Simulation summary

At the r2SCAN meta-GGA level, a Zn atom (bonded to 4 O; 2.90 Å from the defect) at interstitial H (charge -1; as a hydroxyl; nearest metals Zn at 2.4 Å, Zn at 2.9 Å, In at 2.9 Å, Zn at 2.9 Å and In at 3.0 Å) in In-Zn-O in the amorphous phase (In:Zn at. ratio 1:3) (remark: not checked against measurements; a learned potential made the glass; it may ionize in a larger cell; metals trap two of the electrons, and in HSE06 such forms are almost never as stable as charge +1; includes a lasting rearrangement of the glass; without the cell's charged background, about 0.2 eV higher per unit of positive charge; with the core hole its sign may differ) shows a Zn 1s binding energy shift without final-state effects, relative to the Zn average in the defect-free film of 0.16 eV and an initial-state ΔBE(Zn 1s) vs. the same atom without the defect of 0.24 eV.
According to r2SCAN meta-GGA, a Zn atom (bonded to 5 O; 3.13 Å from the defect) at an O vacancy holding two H (charge +2; as one H on metal and a hydroxyl; the missing O was bonded to 4 In; nearest metals In at 2.1 Å, In at 2.3 Å, In at 2.5 Å, In at 2.6 Å and Ga at 3.3 Å) in amorphous InGaZnO_x (In/Ga/Zn molar ratio 4/1/1) (remark: not checked against measurements; a learned potential made the glass; without the cell's charged background, about 0.2 eV higher per unit of positive charge; with the core hole its sign may differ) has a Zn 1s binding energy shift without final-state effects, relative to the Zn average in the defect-free film of 0.01 eV and an initial-state ΔBE(Zn 1s) vs. the same atom without the defect of 0.27 eV.